Simulation summary

4H-SiC:Al,Ge ([Al] = 10^19.95 cm⁻³, [Ge] = 10^19.8 cm⁻³, growth temperature 2200 °C, anion share 0.9)
functional: VASP (PBEsol)
log10 of the hole concentration in cm⁻³: 19.32
thermodynamic supersaturation: -0.443 eV

aluminum-doped 4H-SiC with a doping concentration of 10^18.1 cm⁻³, annealed at 1950 °C after growth at 2100 °C, an anion share of 0.8 and a hydrogen pressure of 10^−4 bar
functional: our DFT code (r2SCAN)
remark: hydrogen from H2 or its compound with the anion, whichever gives it the lower chemical potential
log10 of the hole concentration in cm⁻³: 17.52
common logarithm of the compensating charge per cubic centimetre: 13.6
log10 of the solid solubility limit in atoms/cm³: 20.54
thermodynamic supersaturation: -1.81 eV

WS2 with Nb impurities at 10^20.66 cm⁻³, grown at 650 °C under conditions corresponding to 0.3 on a scale from anion-poor (0) to anion-rich (1)
functional: VASP (PBEsol with hybrid band edges)
log10 of the hole concentration in cm⁻³: 20.66
log10 of the solid solubility limit in atoms/cm³: 19.88

CuGaO2, doped with 10^20.7 cm⁻³ Li, grown at 1100 °C with anion share 0.55 and copper share 1
functional: VASP (PBEsol)
log10 of the hole concentration in cm⁻³: 20.49
common logarithm of the compensating charge per cubic centimetre: 17.18

SnS, doped with 10^18.75 cm⁻³ Li, grown at 400 °C with anion share 0.5
functional: our DFT code (r2SCAN)
log10 of the hole concentration in cm⁻³: 19.43
acceptor transition level relative to the VBM: 0.00141 eV
common logarithm of the compensating charge per cubic centimetre: 12.34
thermodynamic supersaturation: -0.324 eV

450 °C-annealed ZnTe with a MgTe content of 32% and phosphorus doping of 10^18 cm⁻³ (growth conditions: 750 °C, anion share 0.6, 10^−1 bar hydrogen)
functional: VASP (PBEsol with hybrid band edges)
log10 of the hole concentration in cm⁻³: 17.13
thermodynamic supersaturation: 0.0598 eV

CuAlO2 doped to 10^20.58 cm⁻³ with magnesium, grown at 1100 °C in 10^−0.5 bar of hydrogen with anion and copper shares of 0.6 and 1 respectively, and subsequently annealed at 550 °C
functional: our DFT code (r2SCAN)
remark: hydrogen from H2 or its compound with the anion, whichever gives it the lower chemical potential
log10 of the hole concentration in cm⁻³: 19.41
common logarithm of the compensating charge per cubic centimetre: 13.76
thermodynamic supersaturation: -0.722 eV

Li-doped (10^17.25 cm⁻³) ZnTe alloyed with 40% CdTe and grown at 620 °C with an anion share of 1
functional: HSE (33% exact exchange) defect energies in mass action
log10 of the hole concentration in cm⁻³: 17.21
common logarithm of the compensating charge per cubic centimetre: 13.79
thermodynamic supersaturation: -0.638 eV

P- and S-doped ZnTe (N_P = 10^17.5 cm⁻³, N_S = 10^17.5 cm⁻³, T_growth = 1000 °C, anion share = 0.2)
functional: VASP (PBEsol)
log10 of the hole concentration in cm⁻³: 18.46
acceptor transition level relative to the VBM: 0.0447 eV
common logarithm of the compensating charge per cubic centimetre: 14.44
thermodynamic supersaturation: -0.825 eV

Na-doped (10^19.1 cm⁻³) SnS alloyed with 50% SnSe and grown at 450 °C with an anion share of 1
functional: our DFT code (r2SCAN)
log10 of the hole concentration in cm⁻³: 19.92
common logarithm of the compensating charge per cubic centimetre: 12.89
log10 of the solid solubility limit in atoms/cm³: 20.34
thermodynamic supersaturation: -0.286 eV

sample of GaSb with 10^18.6 Zn and 10^17.55 Te dopant atoms per cubic centimeter that was grown at 400 °C (anion share 1, hydrogen pressure 10^−1 bar) before annealing at 400 °C
functional: VASP (PBEsol with hybrid band edges)
log10 of the hole concentration in cm⁻³: 18.56
common logarithm of the compensating charge per cubic centimetre: 17.45
log10 of the solid solubility limit in atoms/cm³: 20.21
thermodynamic supersaturation: -0.217 eV

Ga-doped Ge with a doping level of 10^20.48 cm⁻³ and a growth temperature of 900 °C
functional: our DFT code (r2SCAN)
log10 of the hole concentration in cm⁻³: 20.48

SiGe:Ga (5% Ge, N_Ga = 10^18.5 cm⁻³, T_growth = 700 °C)
functional: VASP (PBEsol with hybrid band edges)
log10 of the hole concentration in cm⁻³: 18.35

Si, doped with 10^20.12 cm⁻³ Ga, grown at 1100 °C
functional: VASP (PBEsol with hybrid band edges)
log10 of the hole concentration in cm⁻³: 20.12
log10 of the solid solubility limit in atoms/cm³: 19.88
thermodynamic supersaturation: 0.134 eV

SnSe with Na impurities at 10^20.37 cm⁻³, grown at 670 °C under conditions corresponding to 1 on a scale from anion-poor (0) to anion-rich (1)
functional: our DFT code (r2SCAN)
log10 of the hole concentration in cm⁻³: 20.49
acceptor transition level relative to the VBM: 0.00104 eV
common logarithm of the compensating charge per cubic centimetre: 16.5
thermodynamic supersaturation: -0.110 eV

CuI (S doping 10^16/cm³, Ag doping 10^20.5/cm³, growth temp. 350°C, anion share 0.69)
functional: VASP (PBEsol with hybrid band edges)
log10 of the hole concentration in cm⁻³: 19.07
acceptor transition level relative to the VBM: 0.327 eV
common logarithm of the compensating charge per cubic centimetre: 18.34
log10 of the solid solubility limit in atoms/cm³: 18.21
thermodynamic supersaturation: -0.116 eV

silicon with zinc and phosphorus concentrations of 10^17.3 and 10^16 cm⁻³ respectively, grown at 1200 °C under a hydrogen partial pressure of 10^−4 bar and post-annealed at 600 °C
functional: our DFT code (r2SCAN)
log10 of the hole concentration in cm⁻³: 17.24
log10 of the solid solubility limit in atoms/cm³: 17.40
thermodynamic supersaturation: -0.0313 eV

BP, doped with 10^19.05 cm⁻³ Be, grown at 1100 °C with anion share 0.6
functional: VASP (PBEsol with hybrid band edges)
log10 of the hole concentration in cm⁻³: 18.83
acceptor transition level relative to the VBM: 0.0792 eV
log10 of the solid solubility limit in atoms/cm³: 18.78
thermodynamic supersaturation: 0.147 eV

GaAs with Be impurities at 10^18.5 cm⁻³, grown at 900 °C under conditions corresponding to 0.56 on a scale from anion-poor (0) to anion-rich (1)
functional: VASP (PBEsol with hybrid band edges)
log10 of the hole concentration in cm⁻³: 18.50
acceptor transition level relative to the VBM: 0.0202 eV
log10 of the solid solubility limit in atoms/cm³: 20.31
thermodynamic supersaturation: -0.823 eV

Nb-doped (10^20.68 cm⁻³) WSe2 alloyed with 30% WS2 and grown at 950 °C with an anion share of 0.7
functional: HSE06 defect energies with mass action
log10 of the hole concentration in cm⁻³: 20.68
log10 of the solid solubility limit in atoms/cm³: 20.80
thermodynamic supersaturation: -0.0772 eV

GaAs with 20% GaP, doped with 10^18.8 cm⁻³ Be, grown at 1000 °C with anion share 0.58
functional: VASP (PBEsol)
log10 of the hole concentration in cm⁻³: 18.80
thermodynamic supersaturation: -0.920 eV

beryllium-doped BP with a dopant concentration of 10^17.15 cm⁻³, annealed at 575 °C after growth at 900 °C, an anion share of 0 and a hydrogen partial pressure of 10^−3 bar
functional: VASP (PBEsol)
log10 of the hole concentration in cm⁻³: 17.08
acceptor transition level relative to the VBM: 0.0710 eV
thermodynamic supersaturation: -0.580 eV

WSe2, doped with 10^20.55 cm⁻³ Nb, grown at 1100 °C with anion share 0.7
functional: our DFT code (r2SCAN)
log10 of the hole concentration in cm⁻³: 20.55
log10 of the solid solubility limit in atoms/cm³: 21.08
thermodynamic supersaturation: -0.359 eV

GaSe with Zn impurities at 10^16.5 cm⁻³, grown at 900 °C under conditions corresponding to 0 on a scale from anion-poor (0) to anion-rich (1)
functional: VASP (PBEsol with hybrid band edges)
remark: an upper limit
log10 of the hole concentration in cm⁻³: 0.0000